Within r2SCAN, the asymmetric 46.4° grain boundary (12 -11 5)/(16 -3 -5) (Σ29) in CsCl-type RhAl is found to have a largest interstitial site radius, center to nearest nucleus of 2.10 Å.
Within r2SCAN, the asymmetric 80° grain boundary (-8 5 3 1)/(1 3 -4 -11) in hcp Ru is found to have a largest interstitial site radius, center to nearest nucleus of 2.05 Å.
the WC-type WC (32-52) twin boundary was studied in r2SCAN, where its distance from the centre of the largest interstitial void to the nearest atomic nucleus equals 2.04 Å.
Within r2SCAN, the Σ59 (7-13)[11-2] symmetric tilt grain boundary in rock-salt HfN is found to have a distance from the centre of the largest interstitial void to the nearest atomic nucleus of 2.31 Å.
Within r2SCAN, the Σ13 (431)[-111] symmetric tilt grain boundary in rock-salt MgO is found to have a distance from the centre of the largest interstitial void to the nearest atomic nucleus of 2.02 Å.
Within r2SCAN, the asymmetric Σ3 (11-1)/(-1-15) tilt boundary about [1-10] in rock-salt-structured TaC is found to have a distance from the centre of the largest interstitial void to the nearest atomic nucleus of 2.16 Å.
Within r2SCAN, the (32-51) twin in hcp Hf is found to have a distance from the centre of the largest interstitial void to the nearest atomic nucleus of 2.24 Å.
Within r2SCAN, the Ag (fcc) Σ67(337)[1-10] STGB (remark: a lower structure may exist; may depend on the cell's size) is found to have a distance from the centre of the largest interstitial void to the nearest atomic nucleus of 2.21 Å.
Within r2SCAN, the Σ37 (743)[-111] symmetric tilt grain boundary in bcc Mo (remark: may depend on the cell's size) is found to have a distance from the centre of the largest interstitial void to the nearest atomic nucleus of 2.03 Å.
the Σ21 (4-21)[11-2] symmetric tilt grain boundary in CsCl-type RuAl was studied in r2SCAN, where its distance from the centre of the largest interstitial void to the nearest atomic nucleus equals 2.30 Å.
Within r2SCAN, the Σ = 3 asymmetrical [1-10] tilt boundary (77-2)/(1 1 10) in b.c.c. tantalum is found to have a distance from the centre of the largest interstitial void to the nearest atomic nucleus of 2.06 Å.
Within r2SCAN, the Σ37 (750)[001] symmetric tilt grain boundary in fcc Cu is found to have a distance from the centre of the largest interstitial void to the nearest atomic nucleus of 1.97 Å.
the Σ75 (7-51)[11-2] symmetric tilt grain boundary in rock-salt TiC was studied in r2SCAN, where its distance from the centre of the largest interstitial void to the nearest atomic nucleus equals 2.00 Å.
Within r2SCAN, the asymmetric 61.9° grain boundary (1 -5 5)/(-7 -1 1) (Σ17) in CsCl-type NiAl is found to have a largest interstitial site radius, center to nearest nucleus of 2.08 Å.
Within r2SCAN, the asymmetric 52.2° grain boundary (3 -4 0)/(2 -11 10) (Σ75) in fcc Ir is found to have a largest interstitial site radius, center to nearest nucleus of 2.28 Å.
the antiphase boundary on (0 0 1) with displacement vector 1/2[1 0 0] in fluorite AuAl2 was studied in r2SCAN, where its largest interstitial site radius, center to nearest nucleus equals 2.61 Å.
the (105)[010] symmetric tilt grain boundary in C11b WSi2 was studied in r2SCAN, where its distance from the centre of the largest interstitial void to the nearest atomic nucleus equals 2.10 Å.
the asymmetric 65° grain boundary (-1 1 -8)/(7 1 2) in C11b MoSi2 was studied in r2SCAN, where its largest interstitial site radius, center to nearest nucleus equals 2.24 Å.
Within r2SCAN, the Σ57 (871)[-111] symmetric tilt grain boundary in fcc Rh (remark: a lower structure may exist; may depend on the cell's size) is found to have a distance from the centre of the largest interstitial void to the nearest atomic nucleus of 2.10 Å.
the Σ37 (610)[001] symmetric tilt grain boundary in rock-salt TiN was studied in r2SCAN, where its distance from the centre of the largest interstitial void to the nearest atomic nucleus equals 2.99 Å.
Within r2SCAN, the asymmetric 73° grain boundary (4 -1 -3)/(-2 1 15) in D023 Al3Zr is found to have a largest interstitial site radius, center to nearest nucleus of 2.36 Å.
the Σ = 11 (113) symmetrical tilt boundary about [1-10] in f.c.c. aluminum was studied in r2SCAN, where its distance from the centre of the largest interstitial void to the nearest atomic nucleus equals 2.15 Å.
the Σ = 3 asymmetrical [1-10] tilt boundary (55-4)/(-1-18) in b.c.c. tungsten was studied in r2SCAN, where its distance from the centre of the largest interstitial void to the nearest atomic nucleus equals 2.15 Å.
Within r2SCAN, (30-34)[1-210] STGB in hcp Zr (remark: r2SCAN puts another bulk phase lower; may depend on the cell's size) is found to have a distance from the centre of the largest interstitial void to the nearest atomic nucleus of 2.29 Å.